Computed values

| Crystal | Space group | System | Method | Remark | Result |
|---|---|---|---|---|---|
| a-InGaO (In:Ga = 2:1) | - | H atom (of a hydroxyl; nearest O at 0.980 and 2.24 Å; its O has In at 2.19 Å (which has 6 O), In at 2.23 Å (6 O), In at 2.40 Å (5 O)) at interstitial H (charge +1; as a hydroxyl; nearest metals In at 2.6 Å, In at 2.6 Å, In at 2.9 Å, In at 3.2 Å and Ga at 3.4 Å) | LAK on r2SCAN geometries | such values missed their lab check, which had only other elements; a learned potential made the glass | ²H quadrupolar coupling constant (C_Q) 0.258 MHz; η (EFG) 0.04 |
| substitutional Cl at the O site in a-InGaZnO with In:Ga:Zn = 1:3:2 | - | O site with d(O–Ga) = 1.82 Å and d(O–Zn) = 1.99, 2.00, 2.02 Å in the defect-free cell, ε_F at CBM, μ = ½E(Cl2) and ½E(O2) | HSE06 (relaxed in HSE06) | a learned potential made the glass; not checked against measurements; one site in one model | formation energy in charge state +1 2.58 eV |
| m-hafnium dioxide | - | barium atom occupying a hafnium lattice site paired with a carbon atom occupying an oxygen lattice site (Ba_Hf–C_O), charge state +2, 3-fold coordinated O site, C1 symmetry | r²SCAN | the structure may be metastable in r2SCAN | average C–O bond length over 2 bonds to the defect C 1.313 Å; net spin magnetic moment 0 Bohr magnetons |
| extra bismuth atom in organosilicate glass (SiCOH) in which every Si bears one methyl group | - | charge state q = +1, electron chemical potential at midgap, average over the cells' most stable sites | r2SCAN+rVV10 on r2SCAN geometries | not checked against measurements; the glass is a bond-switching model | solution energy with bulk bismuth as the reference state 2.93 eV; solution energy with a gas-phase Bi atom as reference 0.38 eV |
| amorphous Al2O3 with 7.2 F per nm² | - | Cl atom (bonded to Ti, and to Al of the surface; Cl-Ti 2.66 Å, Cl-surface Al 2.30 Å) of intact adsorbed TiCl4, coverage 0.90 per nm² | r2SCAN ΔSCF on r2SCAN+rVV10 geometries | not checked against measurements; one small patch, and a learned potential made the glass; the surface is metastable, as it has a lower form; partly dissociated, with a bond stretched by over 18%; a bond of the surface opens | ΔBE(Cl 2p3/2) vs. Cl bonded to Ti in TiCl4(g) 0.03 eV; Cl 2p3/2 BE shift, initial-state part (reference: Cl bonded to Ti in gas-phase TiCl4) 0.80 eV; final-state relaxation contribution to the Cl 2p3/2 chemical shift from chlorine bonded to titanium in the free TiCl4 molecule -0.77 eV |
| bixbyite yttrium(III) oxide | - | interstitial tungsten atom (W_i) | HSE | a lower state may be missing; a charge may not be stable; this method missed its lab check on levels | luminescence band width at 300 K for capture of a hole by the defect with charge +2 0.61 eV |
| aqueous cleavage of the Si-O bond of Si(CH2NH2)(OH)2-OSiH3 (a cluster model of a low-k film or a silane's monolayer) by F⁻ | - | 1 M etchant, 3 more waters treated explicitly, associative channel | ωB97M-V/SMD//B3LYP-D4 | this method missed its lab check | reactant complex (RC) electronic energy relative to infinitely separated reactants -83.2 kJ mol⁻¹; electronic energy of the first transition state (Si-F bond formation) relative to the separated reactants -49.8 kJ mol⁻¹; E_el(adduct intermediate) − E_el(separated reactants) -68.1 kJ mol⁻¹; electronic energy change from the isolated reactants to transition state 2 (Si-O bond dissociation) -28.6 kJ mol⁻¹; electronic energy change from the isolated reactants to the product complex -67.2 kJ mol⁻¹ |
| elementary step SiClI2* + * → SiClI* + I* on tetragonal WSi2(112) with Si termination | - | - | harmonic transition-state theory on rev-vdW-DF2 | this method missed its lab check on barriers | log10(k_1/s⁻¹), forward step, T = 200 °C 12.6; log10(k_1/s⁻¹), forward step, T = 300 °C 12.5; log10(k_1/s⁻¹), forward step, T = 400 °C 12.5; log10 of the reverse rate constant in s⁻¹ at 300 °C, per site at unit coverages 8.0 |
| 5-layer stack of BN in Ab Bc Ca Ab Ca stacking | - | stacking written from the bottom layer up, anion sites capitalized | rev-vdW-DF2 with spin-orbit coupling | not checked against measurements | electrostatic potential offset of layer 2 relative to layer 1 (averaged over each layer's atoms, layers labelled from the bottom) 163.0 mV; electrostatic potential offset of layer 3 relative to layer 2 (averaged over each layer's atoms, layers labelled from the bottom) 143.1 mV; electrostatic potential offset of layer 4 relative to layer 3 (averaged over each layer's atoms, layers labelled from the bottom) 134.0 mV; electrostatic potential offset of layer 5 relative to layer 4 (averaged over each layer's atoms, layers labelled from the bottom) -157.0 mV |
| gas-phase dissociative electron attachment e⁻ + TaO(OMe) → Ta(OMe)⁻ + O | - | - | ωB97M-V//ωB97X-D3(BJ) | not checked against measurements; spin-contaminated | thermochemical threshold at 0 K 7.71 eV |
| transition state (TS) of the reaction SiCl(CH3)3(g) + Si(NH2)(OSiH3)3(g) → Si(CH3)3(NHSi(OSiH3)3)(g) + HCl(g) | - | singlet path, step 1 of 2; second reactant: a molecular model of an amino group on oxide; surface modeled: silicon oxynitride | ωB97X-D3(BJ) | - | Si–Cl separation for the bond that undergoes scission in the reaction 2.44 Å; Si-Cl MBO (bond broken on reaction) 0.60; H–N separation for the bond that undergoes scission in the reaction 1.02 Å; H-N MBO (bond broken on reaction) 0.89; silicon–nitrogen distance for the bond that the reaction forms 2.02 Å; Si-N MBO (bond formed on reaction) 0.65 |
| Al2Lu | Fd-3m | interstitial carbon atom (C_i) | RPBE + defect scattering theory | not checked against measurements | specific residual resistivity (dilute limit) 22.2 μΩ cm per at.% |
| solid Zr(C5H5)(NMe2)2Cl | - | hypothetical molecular crystal built by substitution into the Ti analogue's structure, P21/c, 4 f.u. per primitive cell | r2SCAN-D4//rev-vdW-DF2 | the same calculation in rev-vdW-DF2 missed its lab check on differences between like compounds | magnitude of the static lattice energy (vibrations neglected) 85.4 kJ mol⁻¹; heat of sublimation at 298 K (approximated as static energy − 2RT) 80.5 kJ mol⁻¹; D4 vdW part of the vibrationless sublimation energy 50.0 kJ mol⁻¹ |
| freestanding ZrO2 membrane with (010) faces and 6 cation layers, derived from the polar oIII polymorph (Pca2_1) | - | polar axis [001], replacements of 3 O by 2 N, 1 per side per 27 Å² cell | HSE06 on r2SCAN+rVV10 geometries | not checked against measurements; the k-mesh can miss a band edge | electron affinity (EA) based on the bulk conduction band edge, averaged over the top and bottom surfaces 1.12 eV |
| Nb (niobium metal) | Im-3m | substitutional Ag (Nb site) at the 1/2⟨111⟩ dislocation of screw character, b = 1/2⟨111⟩, line direction ⟨111⟩, defect spacing of 8.5 Å along the line | GGA-PBEsol | - | shortest interatomic distance to Ag at the core 2.81 Å; net charge of Ag at the dislocation core from Löwdin population analysis 0.61 e; lowest-energy site to core center distance 8.9 Å; ΔV/V (Voronoi) of its most favorable site in the clean core -0.6 % |
| aqueous Ge(OH)2F-OGe(OH)3 + OH⁻ reaction (Ge–O cleavage, GeO2 cluster model) | - | explicit solvation by 3 further H2O, 1 mol dm⁻³ etchant, associative mechanism as an alternative to the lowest route found | LC-ωPBE-D3(BJ)/SMD//B3LYP-D4 | this method missed its lab check | effective activation Gibbs energy at 25 °C (maximum rise above the lowest preceding minimum, reactants included) 63.0 kJ mol⁻¹ |
| CoSi (cobalt monosilicide) | P213 | unsupported 0.22-nm-thick nanosheet with (100) faces, made, 4 atomic layers, both surfaces Co/Si-terminated and cleaved 0.87 Å above the next Co/Si layer | PBEsol on rescaled r2SCAN geometries | this method missed its lab check on elements' work functions; the relaxation wasn't fully converged | workfunction ϕ 5.11 eV |
| amorphous In-Si oxide (In:Si = 5:1) | - | - | HSE | a learned potential made the glass; not checked against measurements | In contribution to the valence band maximum 5 %; Si contribution to the valence band maximum 0 %; O contribution to the valence band maximum 95 % |
| the reaction BHN(CH3)2* → N(CH3)2* + BH* on Mo(111) | - | - | rev-vdW-DF2 | - | transition-state B–N bond length for the bond being broken 2.22 Å; imaginary frequency of the transition state (magnitude, rigid slab) 193 cm^-1; net Bader charge of the adsorbate at the transition state -0.94 e; E_ZPE(TS) − E_ZPE(IS) -0.06 eV |
| amorphous Si3N4 with 4.3 NH2 and 4.3 NH per nm² | - | reaction [C5HF6O2]* + Ru(tmm)(CO)3 → [C5HF6O2]Ru(tmm)(CO)2* + CO (Ru(tmm)(CO)3 = tricarbonyl(trimethylenemethane)ruthenium) at a full inhibitor layer of hexafluoroacetylacetone (enol) (bound by Hhfac + NH2* → C5HO2F6* + NH3; 1.7 per nm²), less one molecule per cell,, 1.16 nm² cell, gas at 10 Pa | transition-state theory on optB88-vdW//r2SCAN+rVV10 | not checked against measurements; its edge-sharing tetrahedra may be unusually reactive; one patch of a glass that a learned potential made; the slab has a lower form; with estimated vibrations | log10 of the surface reaction rate constant relative to the adsorbed state, k in s⁻¹, T = 250 °C -4.9 |
| Re | P63/mmc | dissolved Ta | r²SCAN | this method missed its lab check on differences between solutes | equilibrium activation enthalpy of vacancy-assisted diffusion, with its most stable site as the zero of energy 4.65 eV |
| single Ag adatom on a WSe2 monolayer | - | - | r2SCAN+rVV10 | this method missed its lab check on metal adatoms | ΔE_ads from the free atom (negative = exothermic) -0.708 eV |
| amorphous oxide with a metal composition of In:Ga:Zn = 2:3:1 | - | In atom (bonded to 6 O at 2.12 to 2.26 Å), quenched sample no. 2, free of defects | HSE06 on r2SCAN geometries | such values missed their lab check, which had only other elements; a learned potential made the glass | ¹¹⁵In C_Q 127 MHz |
| Al(CH3)I2 on Al-terminated θ-CuAl2(001) | - | - | rev-vdW-DF2 | this method missed its lab check on binding energies | adsorption Gibbs free energy ΔG_ads(T, p) at T = 200 °C and p = 10 Pa, harmonic approximation -0.58 eV; adsorption Gibbs free energy ΔG_ads(T, p) at T = 300 °C and p = 10 Pa, harmonic approximation -0.31 eV; adsorption Gibbs free energy ΔG_ads(T, p) at T = 400 °C and p = 10 Pa, harmonic approximation -0.04 eV |